DFT results

Q: What does HSE06 give for Ti4ZnC2P (P-6m2)?
A: The density of states within about 0.2 eV of the Fermi level is 0.441 states/eV per atom.

Q: What does PBEsol give for orthorhombic Cu₂HgTiSe₂Te₂ (Fmm2)?
A: The density of states within about 0.2 eV of the Fermi level is 0.103 states/eV per atom, the shear modulus (Hill average) is 10.29 GPa, the Young's modulus (Hill average) is 29.22 GPa, the Poisson's ratio (Hill average) is 0.420, the longitudinal speed of sound in a polycrystal is 3.384 km/s and the transverse speed of sound in a polycrystal is 1.260 km/s.

Q: What does r2SCAN give for tetragonal PtPdCu₆ (P4/mmm)?
A: The density of states within about 0.2 eV of the Fermi level is 0.383 states/eV per atom.

Task: estimate the HSE06 result for rock-salt ZrN (Fm-3m) (-3% biaxial strain in the (111) plane).
Answer: density of states within about 0.2 eV of the Fermi level 0.265 states/eV per atom and mean Fermi velocity 11.77 10⁵ m/s

Task: estimate the LDA result for ZrAgZn2 (Fm-3m).
Answer: density of states within about 0.2 eV of the Fermi level 0.430 states/eV per atom, mean Fermi velocity 5.249 10⁵ m/s, shear modulus (Hill average) 53.34 GPa, Young's modulus (Hill average) 142.1 GPa, elastic constant C11 178.5 GPa and elastic constant C12 122.2 GPa

Q: What does WC give for orthorhombic W₅Pt (Cmmm)?
A: The density of states within about 0.2 eV of the Fermi level is 0.878 states/eV per atom.

Task: estimate the HSE06 result for MoSi2 (P4/mmm) (on the lattice of FeSi2).
Answer: density of states within about 0.2 eV of the Fermi level 0.416 states/eV per atom and mean Fermi velocity 5.101 10⁵ m/s

Task: estimate the PBEsol result for hexagonal Ti₄GePN₂ (P6̄m2) (at the lattice parameters of V₄GePN₂).
Answer: density of states within about 0.2 eV of the Fermi level 0.375 states/eV per atom

Task: estimate the HSE06 result for trigonal BaLaNi₂As₂ (P3̄m1).
Answer: density of states within about 0.2 eV of the Fermi level 0.252 states/eV per atom

Q: What does HSE06+D3(BJ) give for delta-Sb₂Te (biaxially strained by +0.75% in the (101̄0) plane)?
A: The density of states within about 0.2 eV of the Fermi level is 0.069 states/eV per atom, the energy relative to the unstrained cell is 0.702 meV/atom and the mean in-plane stress, positive in tension is 0.502 GPa.

Q: What does LDA give for cubic Sc₆TaSbO₂ (Fm3̄m) (at the lattice parameters of Sc₆TaNbO₂)?
A: The density of states within about 0.2 eV of the Fermi level is 1.089 states/eV per atom.

Q: What does LAK give for tetragonal ZrRuIrSi₂ (I4̄m2)?
A: The density of states within about 0.2 eV of the Fermi level is 0.378 states/eV per atom.

Q: What does LDA give for NbMo3 (P4/mmm)?
A: The density of states within about 0.2 eV of the Fermi level is 0.501 states/eV per atom, the mean Fermi velocity is 7.338 10⁵ m/s, the shear modulus (Hill average) is 115.2 GPa, the Young's modulus (Hill average) is 301.9 GPa, the elastic constant C11 is 411.4 GPa and the elastic constant C12 is 227.9 GPa.

Q: What does WC give for ScPdAuZn (F-43m)?
A: The density of states within about 0.2 eV of the Fermi level is 0.467 states/eV per atom and the mean Fermi velocity is 7.013 10⁵ m/s.

Task: estimate the PBEsol result for tetragonal AgInSn₂ (P4/mmm) (+2.25% [100]/[001] shear strain).
Answer: density of states within about 0.2 eV of the Fermi level 0.388 states/eV per atom, mean Fermi velocity 9.518 10⁵ m/s, energy relative to the unstrained cell -0.164 meV/atom and shear stress 0.018 GPa

Q: What does r2SCAN give for tetragonal PdNiGaAl (P4mm)?
A: The density of states within about 0.2 eV of the Fermi level is 0.349 states/eV per atom, the mean Fermi velocity is 7.985 10⁵ m/s, the Drude plasma energy (mean over directions) is 7.304 eV, the Drude plasma energy (in the basal plane) is 7.387 eV, the Drude plasma energy (along c) is 7.137 eV and the resistivity times mean free path, ρλ (mean over directions) is 8.181 10⁻¹⁶ Ω m².

Q: What does HSEsol give for cubic Mo₂NiGa (F4̄3m) (at the lattice parameters of Fe₂NiGa) (remark: doubtful: the cells may be in different spin or electronic states, so their differences needn't come from the stated change)?
A: The density of states within about 0.2 eV of the Fermi level is 0.210 states/eV per atom.

Q: What does r2SCAN+D3(BJ) give for tetragonal YRh₂Sn (I4/mmm) (+4.5% [110]/[001] shear strain)?
A: The density of states within about 0.2 eV of the Fermi level is 0.361 states/eV per atom, the mean Fermi velocity is 5.815 10⁵ m/s, the energy relative to the unstrained cell is 8.069 meV/atom and the shear stress is 3.241 GPa.

Task: estimate the HSE06 result for monoclinic Ru₅Ge (P2/m) (-1% strain applied along the [010] axis).
Answer: density of states within about 0.2 eV of the Fermi level 0.733 states/eV per atom, energy relative to the unstrained cell 1.189 meV/atom and uniaxial stress, positive in tension -2.599 GPa

Q: What does OFR2 give for tetragonal ZrAl₂Ga (I4/mmm)?
A: The density of states within about 0.2 eV of the Fermi level is 0.304 states/eV per atom and the mean Fermi velocity is 6.823 10⁵ m/s.

Task: estimate the HSE06 result for hexagonal Pt₃Rh (P6̄m2) (at the lattice parameters of Pt₃Au).
Answer: density of states within about 0.2 eV of the Fermi level 0.607 states/eV per atom, spin polarisation near the Fermi level -51.16 % and largest spin moment on one atom 1.650 μB

Q: What does WC give for tetragonal TaRu₂Sb (P4/mmm) (at the lattice parameters of HfRu₂Sb)?
A: The density of states within about 0.2 eV of the Fermi level is 1.090 states/eV per atom and the mean Fermi velocity is 3.115 10⁵ m/s.

Task: estimate the LDA+SOC result for hexagonal SrZnSi (P6₃/mmc).
Answer: density of states within about 0.2 eV of the Fermi level 0.247 states/eV per atom

Task: estimate the LDA result for monoclinic CaLaN₄ (C2).
Answer: density of states within about 0.2 eV of the Fermi level 0.490 states/eV per atom